We ran PBE+D3(BJ) on MoSeTe (P3m1) (-0.75% biaxial strain in the (0001) plane) and found that its E(ε) − E(0) is 1.579 meV/atom and its mean in-plane normal stress in the tension-positive convention is -1.454 GPa.
We ran MACE-MPA-0 (machine-learned potential) on As2 In5 P3 (I-4m2) (uniaxial strain ε = -1% along [100]) and found that its E(ε) − E(0) is 0.625 meV/atom and its longitudinal stress in uniaxial tension (+) or compression (−) is -0.723 GPa.
When Si7 Sn9 (Cm) ((001) biaxial strain, ε = +2.4%) is calculated with DFT (LDA), the E(ε) − E(0) is 9.509 meV/atom and the mean in-plane normal stress in the tension-positive convention is 2.318 GPa.
When rock-salt BaSe (Fm-3m) (uniaxial strain ε = +1.2% along [111]) is calculated with PET-OMat-S (machine-learned potential), the E(ε) − E(0) is 0.658 meV/atom and the longitudinal stress in uniaxial tension (+) or compression (−) is 0.484 GPa.
When SiGe (P21/m) (-1.2% biaxial strain in the (001) plane) is calculated with Tersoff (force field), the E(ε) − E(0) is 3.744 meV/atom and the mean in-plane normal stress in the tension-positive convention is -2.384 GPa.
When ReO3-type WO3 ((110) biaxial strain, ε = -2%) is calculated with DFT-PBE, the E(ε) − E(0) is 16.43 meV/atom and the mean in-plane normal stress in the tension-positive convention is -9.341 GPa.
When B2 CoFe ((001) biaxial strain, ε = -1%) is calculated with MACE-MPA-0 (machine-learned potential), the E(ε) − E(0) is 2.189 meV/atom and the mean in-plane normal stress in the tension-positive convention is -2.966 GPa.
We ran SevenNet-0 (machine-learned potential) on Cr2 Mo1 N4 W1 (Pmm2) ((001) biaxial strain, ε = +0.75%) and found that its E(ε) − E(0) is 2.076 meV/atom and its mean in-plane normal stress in the tension-positive convention is 4.725 GPa.
When ScGaAl2N4 (Cm) (+2.4% biaxial strain in the (010) plane, other dimensions held) is calculated with DFT-PBE, the E(ε) − E(0) is 15.91 meV/atom and the mean in-plane normal stress in the tension-positive convention is 8.702 GPa.
We ran MACE-MPA-0 (machine-learned potential) on corundum-type Cr2O3 (uniaxial strain ε = -1.5% along [0001]) and found that its E(ε) − E(0) is 1.600 meV/atom and its longitudinal stress in uniaxial tension (+) or compression (−) is -3.385 GPa.
When Pb1 Sn1 (R-3m) ((10-10) biaxial strain, ε = +3%) is calculated with DFT (LDA) (remark: doubtful), the E(ε) − E(0) is -1.307 meV/atom.
We ran DFT-PBE on In2 N7 Sc5 (I4/mmm) (uniaxial strain ε = -1.5% along [001]) and found that its E(ε) − E(0) is 2.337 meV/atom and its longitudinal stress in uniaxial tension (+) or compression (−) is -4.106 GPa.